Simulation summary

| compound | space group | system | functional | remark | result |
|---|---|---|---|---|---|
| CdTe | F-43m | Hg on Cd's site at the coherent twin boundary on (111), a rotation twin, charge 0 | HSE06 on r2SCAN geometries | not checked against measurements | segregation energy (on the site nearest the fault plane, negative if bound) 0.002 eV; segregation energy (on the lowest site near the fault, negative if bound) 0.001 eV |
| hexagonal AlN | #186 | Ti_Al at the (10$\bar{1}$0) IDB* inversion domain boundary, q = +1 | r2SCAN meta-GGA | not checked against measurements | segregation energy (on the site nearest the fault plane, negative if bound) -0.028 eV; segregation energy (on the lowest site near the fault, negative if bound) -0.063 eV |
| one antimony atom incorporated on the platinum sublattice of PtSi at 1.0 Å below the silicon-terminated (011) face | - | lattice parameters b < a < c, Sb moves off the lattice site on relaxation | rev-vdW-DF2 | this method missed its lab check on pure metals; reference state: metastable, as a structure with a displaced host atom lies lower | segregation energy (from the like site 4.0 Å deep, negative if this site is favored) -2.95 eV |
| hexagonal Re | #194 | substitutional P solute on the Re site at the (0001) deformation fault (I2) | RPBE on r2SCAN geometries | not checked against measurements; the reference site may not be converged | segregation energy (on the site nearest the fault plane, negative if bound) 0.391 eV; segregation energy (on the lowest site near the fault, negative if bound) 0.030 eV |
| hexagonal SiC | #186 | substitutional N on the C site at the (6,2) double Shockley stacking fault on the (0001) plane, 4H polytype, Zhdanov notation read towards the Si face, charge state +1 | PBEsol on rescaled r2SCAN geometries (VASP) | not checked against measurements; uncertain by about 0.01 eV from the potential step across the fault | segregation energy (on the site nearest the fault plane, negative if bound, from the bulk's hexagonal site, from the side of the polar fault on which the guest's energy is lower) 0.153 eV; segregation energy (on the lowest site near the fault, negative if bound, from the bulk's hexagonal site, from the side of the polar fault on which the guest's energy is lower) 0.039 eV |
| cubic BP | #216 | As substituting for P at the (111) coherent twin boundary, rotation twin, q = 0 | r2SCAN (VASP) | not checked against measurements | segregation energy (on the site nearest the fault plane, negative if bound) -0.048 eV |
| substitutional Mg atom in the top layer of Ti(0001) | - | - | r2SCAN+rVV10 on rescaled rev-vdW-DF2 geometries | the same calculation in rev-vdW-DF2 missed its lab check on pure metals; magnetic, but relaxed without spin; run without spin, though it may be magnetic; reference state: magnetic, but relaxed without spin | segregation energy (from the like site 4.5 Å deep, negative if this site is favored) -0.95 eV |
| Ge | Fd-3m | C on Ge's site at the intrinsic stacking fault on (111), charge 0 | HSE06 on r2SCAN geometries (VASP) | not checked against measurements | segregation energy (on the site nearest the fault plane, negative if bound) 0.027 eV; segregation energy (on the lowest site near the fault, negative if bound) -0.008 eV |
| ZnS | F-43m | Co on Zn's site at the intrinsic stacking fault on (111), charge 0 | HSE06 on r2SCAN geometries | not checked against measurements | segregation energy (on the site nearest the fault plane, negative if bound) 0.015 eV; segregation energy (on the lowest site near the fault, negative if bound) 0.000 eV |
| cubic Mo | #229 | Mo-site Re at the energy barrier top for 1/2[11$\bar{1}$] shear on (112) | PBEsol on r2SCAN geometries | not checked against measurements | segregation energy (on the site nearest the fault plane, negative if bound) -0.189 eV |
| hexagonal Os | #194 | substitutional Ga solute on the Os site at the (0001) deformation fault (I2) | PBEsol on r2SCAN geometries | not checked against measurements; the reference site may not be converged | segregation energy (on the site nearest the fault plane, negative if bound) -0.583 eV |
| InP | F-43m | Se on P's site at the intrinsic stacking fault on (111), charge +1 | PBEsol on rescaled r2SCAN geometries (VASP) | not checked against measurements; uncertain by about 0.005 eV from the potential step across the fault | segregation energy (on the site nearest the fault plane, negative if bound, from the side of the polar fault on which the guest's energy is lower) 0.009 eV; segregation energy (on the lowest site near the fault, negative if bound, from the side of the polar fault on which the guest's energy is lower) -0.005 eV |
| hexagonal Ru | #194 | Cu substituting for Ru at the (10$\bar{1}$2) coherent twin boundary | PBEsol on r2SCAN geometries | not checked against measurements; the reference site may not be converged | segregation energy (on the tighter site in the fault plane, negative if bound) -0.492 eV |
| cubic Ag | #225 | Pb_Ag at the (111) intrinsic stacking fault | PBEsol on rescaled r2SCAN geometries (VASP) | not checked against measurements | segregation energy (on the site nearest the fault plane, negative if bound) -0.060 eV |
| cubic Cu | #225 | boron interstitial at an intrinsic-type stacking fault with (111) fault plane | RPBE on r2SCAN geometries | not checked against measurements | segregation energy (on the lowest site in the fault, negative if bound) -0.110 eV |
| hexagonal ZnO | #186 | phosphorus on an oxygen site at an I1-type (0001) stacking fault, q = -1 | PBEsol on r2SCAN geometries | not checked against measurements | segregation energy (on the site nearest the fault plane, negative if bound, from the side of the polar fault on which the guest's energy is lower) -0.037 eV |